Computed values

With r2SCAN, we obtain for polar Pca2₁ HfO2 with cation-site fractions of 3.12% Al and 3.12% P (stress-free, one quasi-random Hf30AlPO64 cell, single domain, axis 1 the long one and 3 along the polarization as counted from fluorite) (remark: not checked against measurements; a more distorted form of the stress-free polar phase is lower) a d33 of -1.5 pm/V, a d31 of -7.8 pm/V, a d32 of -2.1 pm/V, a d15 of -6.1 pm/V, a d24 of 8.2 pm/V and a d33,f with in-plane substrate clamping, along c of -3.99 pm/V.
With LDA, we obtain for polar Pca2₁ HfO2 with cation-site fractions of 6.25% La and 6.25% V (stress-free, one quasi-random Hf28La2V2O64 cell, single domain, axis 1 the long one and 3 along the polarization as counted from fluorite) (remark: not checked against measurements; uncertain, as one strain is very soft; functionals disagree widely) a d33 of -4.2 pm/V.
Calculations on polar Pca2₁ HfO2 with cation-site fractions of 12.5% Al and 6.25% Mo (stress-free, one quasi-random Hf26Al4Mo2O64 cell, single domain, axis 1 the long one and 3 along the polarization as counted from fluorite) with r2SCAN (remark: not checked against measurements; uncertain, as one strain is very soft) yield a d33 of -4.1 pm/V, a d31 of -24.4 pm/V, a d32 of 1.1 pm/V, a d15 of -25.8 pm/V and a d24 of 3.5 pm/V.
With r2SCAN+rVV10, we obtain for Hf0.5Zr0.5O2:(Y,H) in the polar Pca2₁ phase, 6.25% cation-site Y and 3.12% anion-site H (stress-free, one quasi-random Hf15Zr15Y2O62H2 cell, single domain, axis 1 the long one and 3 along the polarization as counted from fluorite) (remark: not checked against measurements) a d33 of -2.4 pm/V, a d31 of -2.0 pm/V, a d32 of -2.5 pm/V, a d15 of -2.1 pm/V, a d24 of 7.2 pm/V and a d33,f with in-plane substrate clamping, along c of -3.83 pm/V.
With LDA, we obtain for wurtzite GaN co-doped with Mg (16.7% of cation sites) and Sn (16.7% of cation sites) (stress-free, one quasi-random Ga32Mg8Sn8N48 cell, single domain) (remark: the same calculation in r2SCAN+rVV10 missed its lab check) a d33 of 5.0 pm/V, a d31 of -2.4 pm/V, a d15 of -4.7 pm/V and a d33,f with in-plane substrate clamping, along c of 3.55 pm/V.
Calculations on polar orthorhombic (Pca21) Hf0.5Zr0.5O2 with Gd on 12.5% of the cation sites and F on 6.25% of the anion sites (stress-free, one quasi-random Hf14Zr14Gd4O60F4 cell, single domain, axis 1 the long one and 3 along the polarization as counted from fluorite) with r2SCAN (remark: not checked against measurements) yield a d33 of -1.9 pm/V, a d31 of -2.9 pm/V, a d32 of -2.0 pm/V, a d15 of -2.8 pm/V, a d24 of 7.7 pm/V and a d33,f with in-plane substrate clamping, along c of -3.52 pm/V.
With PBEsol, we obtain for gadolinium- and silicon-doped Pca2_1 Hf0.5Zr0.5O2 with the two dopants on 6.25% and 3.12% of the cation sites respectively and 1.56% of the O sites vacant for charge compensation (stress-free, one quasi-random Zr15Hf14Gd2SiO63 cell, single domain, axis 1 the long one and 3 along the polarization as counted from fluorite) (remark: not checked against measurements) a d33 of -0.6 pm/V, a d31 of -0.5 pm/V, a d32 of -2.1 pm/V, a d15 of 2.5 pm/V, a d24 of 14.0 pm/V and a d33,f with in-plane substrate clamping, along c of -1.50 pm/V.